{"compound": "AgAuCl4", "system": "sheet", "method": "r2SCAN", "unit-cell parameter a [angstrom]": 4.137, "b lattice parameter [angstrom]": 13.12, "thickness t measured between outermost atomic centres [angstrom]": 2.956}
{"compound": "Al5Co2", "space_group": "R-3m", "system": "(11-20) surface plane, 6.9 Å thick", "method": "PBEsol", "E_surf [J m⁻²]": 1.64}